Simulation summary

| compound | symmetry | method | result |
|---|---|---|---|
| C4H4CuN2O4Re | P21/c | r2SCAN+rVV10 | calculated SOC-corrected minimum direct gap 1.19 eV |
| Fe1 Ni1 | #12 | r2SCAN | ħω_p 6.45 eV; Fermi-surface rms average of vF 4.84 ×10⁵ m/s; ρ·λ 7.80 ×10⁻¹⁶ Ω m²; lowest Drude plasma frequency 5.86 eV; ħω_p (max) 7.16 eV; figure of merit ρλ along the optimal transport axis 5.56 ×10⁻¹⁶ Ω m² |
| C8H8O14P2Sn4 | #14 | r2SCAN+rVV10 | volume 12.1 Å^3/atom |
| Rh2 Sb2 Sr1 | #12 | r2SCAN | distance between the nearest rhodium and antimony atoms 2.59 Å; distance between the nearest strontium and rhodium atoms 3.35 Å |
| Co17 La1 Y1 | #160 | r2SCAN | NN Co–Co separation 2.29 Å; distance between the nearest yttrium and cobalt atoms 2.99 Å; distance between the nearest lanthanum and cobalt atoms 3.00 Å |
| Ga1 O12 Rb2 Si4 Y1 | #15 | r2SCAN | Rb 4p electron count per atom (filled states) 6.0; occupied Rb 4p band centre relative to the VBM -8.61 eV; Y 4d electron count per atom (filled states) 1.1; occupied Y 4d band centre relative to the VBM -2.40 eV; Ga 4s electron count per atom (filled states) 0.5; occupied Ga 4s band centre relative to the VBM -6.42 eV |
| Ca1 Mn1 Si1 | #129 | r2SCAN+rVV10 | Mn 3d electron count per atom (filled states) 5.6; occupied Mn 3d band centre relative to the VBM -3.35 eV; Si 3p electron count per atom (filled states) 4.0; occupied Si 3p band centre relative to the VBM -2.50 eV |
| Mg14 Mn1 O16 Zn1 | #123 | r2SCAN+U | hole effective mass along c 1.1 m0 |
| As2 Ca1 Ni2 O8 | #148 | r2SCAN+U shifted to the HSE06 gap | refractive index at 589 nm (E ⊥ c) 1.91; RI at 589 nm (along c) 1.90 |
| Ag2 Se2 Yb1 | #164 | r2SCAN | distance between the nearest silver and selenium atoms 2.76 Å; distance between the nearest ytterbium and selenium atoms 2.94 Å |
| Co5 Ga2 Y2 | #166 | r2SCAN | magnetization M 0.29 Bohr magnetons per atom |
| Ca2 Pa1 Se6 Tl3 | #12 | r2SCAN+rVV10 | Tl 6s electron count per atom (filled states) 1.9; occupied Tl 6s band centre relative to the VBM -4.30 eV; Tl 6p electron count per atom (filled states) 1.0; Pa 6d electron count per atom (filled states) 2.8; Pa 5f electron count per atom (filled states) 1.7; occupied Pa 5f band centre relative to the VBM -1.24 eV |
| Cl5 Cs1 Fe1 K2 | #140 | r2SCAN+U+rVV10 | volume 28.7 Å^3/atom |
| Au2 F8 Hg1 | #124 | r2SCAN | conduction-band density-of-states effective mass 1.4 m0; conduction-band effective DOS at room temperature 4.3e+19 cm^-3; energy separation between the two lowest conduction bands 0.62 eV; hole mass 3.5 m0; density-of-states mass md* for holes 6.7 m0; effective density of states in the valence band at room temperature 4.4e+20 cm^-3 |
| C2 Sb1 Ti4 Zn1 | #187 | r2SCAN | ρλ figure of merit along the worst transport axis 54.2 ×10⁻¹⁶ Ω m² |
| clinopyroxene CaFeGe2O6 | - | r2SCAN+U | conduction-band density-of-states effective mass 0.41 m0; conduction-band effective DOS at room temperature 6.5e+18 cm^-3; energy of the next same-spin conduction band above the lowest conduction band 1.43 eV; hole mass 26 m0; density-of-states mass md* for holes 13 m0; effective density of states in the valence band at room temperature 1.2e+21 cm^-3 |
| Ac3 La1 S6 | #148 | r2SCAN+rVV10 | volume 32.5 Å^3/atom |
| Ce1 Cl8 Cs1 Rb2 | #10 | r2SCAN+rVV10 | formation energy per atom -2.17 eV atom⁻¹ |
| F5 Na1 Pa1 | #15 | r2SCAN | distance between the nearest protactinium and fluorine atoms 2.13 Å; distance between the nearest sodium and fluorine atoms 2.20 Å |
| Ga4 Mg1 Y1 | #71 | r2SCAN | absorptive part of the interband relative permittivity at 0.5 eV 46; absorptive part of the interband relative permittivity at 0.75 eV 36; absorptive part of the interband relative permittivity at 1 eV 36; absorptive part of the interband relative permittivity at 1.25 eV 41; absorptive part of the interband relative permittivity at 1.5 eV 40; absorptive part of the interband relative permittivity at 2 eV 33 |
| Ni1 Ti3 Zn2 | #99 | r2SCAN | C11 191 GPa; C12 104 GPa; C13 114 GPa; C33 161 GPa; C44 99.5 GPa; C66 101 GPa |
| Ga1 N1 Sc2 | #166 | r2SCAN | small-sphere absorption in water over the 400–700 nm range 19 μm²/μm³; small-sphere absorption in water over the 700–1350 nm range 8.1 μm²/μm³ |
| Ba4MnTa3O12 | Im-3m | r2SCAN+U | avg. Bader vol. (Ba) 21.6 Å^3; avg. Bader vol. (Mn) 9.4 Å^3; avg. Bader vol. (Ta) 9.3 Å^3; avg. Bader vol. (O) 12.9 Å^3 |
| FeCo3Ni8 | P-31m | r2SCAN | saturation magnetic polarisation Js 1.30 T; spin polarisation at the Fermi level -67 % |